ZrCdK2O4 [P2/m]
functional: r²SCAN
formation energy: -2.32 eV per atom

Ga2Pd3Mg [P4/mmm]
functional: r²SCAN
formation energy: -0.65 eV per atom

Zr3Ru4Zn [P4/mmm]
functional: r²SCAN
formation energy: -0.56 eV per atom

Ga3LiI4 [I4/mmm]
functional: r²SCAN+rVV10
formation energy: -0.53 eV per atom

GaNiCa [P4/nmm]
functional: r²SCAN
formation energy: -0.45 eV per atom

VMnSe4 [P2/m]
functional: r²SCAN+rVV10
formation energy: -0.76 eV per atom

Ga3Sr3Ge2 [Cmcm]
functional: r²SCAN
formation energy: -0.61 eV per atom

monoclinic Lu2O3 [C2/m]
functional: r²SCAN
formation energy: -3.82 eV per atom
measured: Lu2O3 (Ia-3): formation enthalpy = -452.8 kcal/mol (298 K, combustion calorimetry)

La8GaGe5 [I-4]
functional: r²SCAN
formation energy: -0.89 eV per atom

PbKCl3 [Cmcm]
functional: r²SCAN+rVV10
formation energy: -1.78 eV per atom

La2Al2Ge2C [C2/m]
functional: r²SCAN
formation energy: -0.64 eV per atom

Sr6N3ClF2 [P-3m1]
functional: r²SCAN
formation energy: -1.94 eV per atom

InRb4Br5 [I4]
functional: r²SCAN+rVV10
formation energy: -1.72 eV per atom

SnMgLa2O6 [R-3]
functional: r²SCAN
formation energy: -3.06 eV per atom

Sn3SrTe4 [Cmmm]
functional: r²SCAN+rVV10
formation energy: -0.68 eV per atom

C10H6CuN4O4 [P21/c]
functional: r²SCAN+rVV10
formation energy: -0.27 eV per atom

InRu5Hf2B2 [P4/mbm]
functional: r²SCAN
formation energy: -0.60 eV per atom

HoCs6S4 [P63mc]
functional: r²SCAN+rVV10
formation energy: -1.48 eV per atom

Pt4Rh [I4/m]
functional: r²SCAN
formation energy: -0.02 eV per atom

Au [R-3m]
functional: r²SCAN
formation energy: 0.00 eV per atom

HgMnSe4C4N4 [I-4]
functional: r²SCAN
formation energy: 0.14 eV per atom

PtPdY2Sb2 [Pm]
functional: r²SCAN
formation energy: -1.30 eV per atom

MoNbTa4 [C2/m]
functional: r²SCAN
formation energy: -0.07 eV per atom

In4YHo3Te8 [R-3m]
functional: r²SCAN+rVV10
formation energy: -1.13 eV per atom

Cu2Ca3Sb3 [Cmcm]
functional: r²SCAN
formation energy: -0.78 eV per atom

BaBePuN3 [P21/m]
functional: r²SCAN
formation energy: -1.14 eV per atom

C3H5F5N2O2V2 [P21]
functional: r²SCAN+rVV10
formation energy: -1.53 eV per atom

PbSe [P63/mmc]
functional: r²SCAN+rVV10
formation energy: -0.51 eV per atom
measured: PbSe (Fm-3m): formation enthalpy = -0.516 eV/atom (298.15 K, recalculated from 473-573 K data, electrochemical cell)

CrCuSrSe3 [Cmcm]
functional: r²SCAN
formation energy: -1.14 eV per atom

YRh4Al8 [I4/mmm]
functional: r²SCAN
formation energy: -0.86 eV per atom

AgLi2AsS4 [I-42m]
functional: r²SCAN
formation energy: -0.69 eV per atom

Rb2AlI6O18 [R-3]
functional: r²SCAN
formation energy: -0.80 eV per atom